DFT results

[PBEsol ΔSCF on r2SCAN+rVV10 geometries] uncovered (111) face of aluminum, surface Al atom (bonded to 6 Al, and to Cl of the adsorbate; 0.3 Å above the adsorbate-free surface's top heavy atom; one of 4 alike) beside intact adsorbed MoCl5, adsorbed at an areal density of 0.91/nm² (remark: its lab check passed, but had no case like this; may be in another magnetic state): binding energy of the Al 2p3/2 photoemission line (zero at the Fermi level, calibrated using one measured line) = 72.99 eV, binding energy offset of the aluminum 2p3/2 photoemission peak from the substrate's own peak = 0.34 eV
[HSE06 ΔSCF on r2SCAN+rVV10 geometries] AlN(10-10), with one OH on each top Al and one H on each top N, Al atom (bonded to 2 C and Cl, and to O of the surface) of intact adsorbed AlMe2Cl, coverage 1.08 per nm² (remark: its lab check passed, but had no case like this; the surface is metastable, as it has a lower form; its calibration, in a metal, may not carry over): E_B(Al 2p3/2) (adsorbate-free surface E_vac = 0, calibrated to one experimental line) = 77.89 eV